DFT results

KAlS₂ [C2/c]; AK13; average electronic part of the relative permittivity: 2.857; polarization-averaged long-wavelength refractive index: 1.690
NiTaO₄ [F222], on the lattice of FeTaO4; PBEsol+DMFT; largest lasting magnetic moment of any d shell in the paramagnetic regime: 1.038 Bohr magnetons; max. instantaneous d moment: 1.500 Bohr magnetons; mass enhancement factor: 3.645
MgTiAgIn [P4mm]; LDA; N(E) within ~0.2 eV of E_F: 0.719 states/eV per atom; average band velocity magnitude at E_F: 3.420 10⁵ m/s
La₆As₂SbBi₃ [C2/m]; rMGGAC; N(E) within ~0.4 eV of E_F: 0.120 states/eV per atom
YAgSSe [Cmm2]; HSE; electron band mass: 0.36 m_e
Cs₃SO₄F [P4̄3m]; DD-RSH-CAM; computed minimum vertical band gap: 9.244 eV
ZrTaB₄ [P6/mmm], 1 + 1 superlattice; r²SCAN+rVV10; N(E) within ~0.4 eV of E_F: 0.221 states/eV per atom
Ba₂Pb₃SnS₆ [C2]; LDA; electron band mass: 0.22 m_e